When AlInTe<sub>2</sub> in P4/mmm, tetragonal is calculated with RPA@r²SCAN, the energy of mixing ΔE<sub>mix</sub> (reference states: InTe and AlTe, both in space group Fm-3m) is 40.54 meV per atom.